Simulation summary

ferric molybdate (P1̄) / r²SCAN+U / single-crystal elastic constant C24 -0.3 GPa / single-crystal elastic constant C25 12.4 GPa / single-crystal elastic constant C26 -8.3 GPa / single-crystal elastic constant C34 -0.9 GPa / single-crystal elastic constant C35 15.1 GPa / single-crystal elastic constant C36 -2.5 GPa
Sc₂TaPd₉ (P4/mmm) / r²SCAN / single-crystal elastic constant C11 267 GPa / single-crystal elastic constant C12 135 GPa / single-crystal elastic constant C13 136 GPa / single-crystal elastic constant C33 258 GPa / single-crystal elastic constant C44 104 GPa / single-crystal elastic constant C66 109 GPa
Pd₄In₃ (R3̄) / r²SCAN / single-crystal elastic constant C11 176 GPa / single-crystal elastic constant C12 99.2 GPa / single-crystal elastic constant C13 94.0 GPa / single-crystal elastic constant C33 217 GPa / single-crystal elastic constant C44 18.5 GPa / single-crystal elastic constant C14 -11.8 GPa
TiV2W2 (P21/m) / r²SCAN / single-crystal elastic constant C46 -22.2 GPa
Fe2B3 (P63/mmc) / r²SCAN / single-crystal elastic constant C11 418 GPa / single-crystal elastic constant C12 218 GPa / single-crystal elastic constant C13 161 GPa / single-crystal elastic constant C33 746 GPa / single-crystal elastic constant C44 253 GPa
LaScZn₁₀ (Pmmm) / r²SCAN / single-crystal elastic constant C11 175 GPa / single-crystal elastic constant C12 61.9 GPa / single-crystal elastic constant C13 46.3 GPa / single-crystal elastic constant C22 139 GPa / single-crystal elastic constant C23 56.1 GPa / single-crystal elastic constant C33 152 GPa
Mn5W(PO4)6 (P1) / r²SCAN+U / single-crystal elastic constant C44 38.3 GPa / single-crystal elastic constant C55 37.2 GPa / single-crystal elastic constant C66 44.8 GPa / single-crystal elastic constant C14 -6.6 GPa / single-crystal elastic constant C15 -7.1 GPa / single-crystal elastic constant C16 0.6 GPa
Pd₆In₅Ga (Cmmm) / r²SCAN / single-crystal elastic constant C11 189 GPa / single-crystal elastic constant C12 92.3 GPa / single-crystal elastic constant C13 124 GPa / single-crystal elastic constant C22 176 GPa / single-crystal elastic constant C23 115 GPa / single-crystal elastic constant C33 148 GPa